With PET-OMat-S (machine-learned potential), we obtain for orthorhombic PtAgNiAl (space group Pmmm) a formation enthalpy of -0.38 eV atom⁻¹.